Simulation summary

When NbFeAl in P-62m is calculated with r2SCAN, the NN Fe–Al separation is 2.50 angstrom and the NN Nb–Fe separation is 2.68 angstrom.

When HfRh4Zn2Al in P4/mmm is calculated with r2SCAN, the NN Rh–Al separation is 2.60 angstrom, the NN Rh–Zn separation is 2.60 angstrom and the NN Hf–Rh separation is 2.68 angstrom.

We ran r2SCAN on BaNpVO6 in P312 and found that its NN V–O separation is 1.93 angstrom, its NN Np–O separation is 2.07 angstrom and its NN Ba–O separation is 2.70 angstrom.

When TiTa5Pt2 in P-4m2 is calculated with r2SCAN, the NN Ti–Ta separation is 2.55 angstrom, the nearest-neighbour spacing d(Ta–Ta) is 2.58 angstrom and the NN Ta–Pt separation is 2.83 angstrom.

We ran r2SCAN on ZrNiSb in P-6m2 and found that its NN Ni–Sb separation is 2.40 angstrom and its NN Zr–Sb separation is 3.04 angstrom.

We ran r2SCAN+rVV10 on Ba2PdPaS5 in Cmc2_1 and found that its NN Pd–S separation is 2.38 angstrom, its NN Pa–S separation is 2.61 angstrom and its NN Ba–S separation is 3.03 angstrom.

We ran r2SCAN on Ca2Au3Al5 in Cmc2_1 and found that its NN Au–Al separation is 2.59 angstrom, its NN Ca–Au separation is 2.93 angstrom and its NN Ca–Al separation is 3.08 angstrom.

We ran r2SCAN+rVV10 on C8H16HgMnN12S8 in I-4 and found that its NN N–H separation is 1.01 angstrom, its NN C–N separation is 1.18 angstrom, its NN C–S separation is 1.62 angstrom, its NN Mn–N separation is 2.03 angstrom and its NN Hg–S separation is 2.60 angstrom.

We ran r2SCAN on yavapaiite-type BaGe(PO4)2 in C2/m and found that its NN P–O separation is 1.51 angstrom, its NN Ge–O separation is 1.83 angstrom and its NN Ba–O separation is 2.77 angstrom.

When Sc5Co4Si10 in P4/mbm is calculated with r2SCAN, the NN Co–Si separation is 2.20 angstrom and the NN Sc–Si separation is 2.68 angstrom.

We ran r2SCAN on Ca2InGa in P4/mmm and found that its NN Ca–Ga separation is 3.17 angstrom and its NN Ca–In separation is 3.32 angstrom.

We ran r2SCAN+U on CuMoSbO6 in P4_2nm and found that its NN Mo–O separation is 1.90 angstrom, its NN Sb–O separation is 1.94 angstrom and its NN Cu–O separation is 1.98 angstrom.

When Tl3At2Br in Immm is calculated with r2SCAN+rVV10, the NN Tl–Br separation is 3.29 angstrom and the NN Tl–At separation is 3.48 angstrom.

We ran r2SCAN on LaMn6Sn4Ge2 in P6/mmm and found that its NN Mn–Ge separation is 2.63 angstrom, its nearest-neighbour spacing d(Sn–Sn) is 2.81 angstrom, its NN Mn–Sn separation is 2.91 angstrom and its NN La–Sn separation is 3.04 angstrom.

When Hf3Nb2B6 in Cmmm is calculated with r2SCAN, the nearest-neighbour spacing d(B–B) is 1.85 angstrom, the NN Nb–B separation is 2.40 angstrom and the NN Hf–B separation is 2.48 angstrom.

We ran r2SCAN on BaCoZnGa2 in P4/mmm and found that its NN Co–Ga separation is 2.32 angstrom, its NN Co–Zn separation is 2.40 angstrom and its NN Ba–Zn separation is 3.28 angstrom.